{"compound": "Sc2As", "space_group": "P-62m", "system": "(10-10) surface, 6.3 Å film", "method": "r2SCAN meta-GGA", "work function [eV]": 3.51}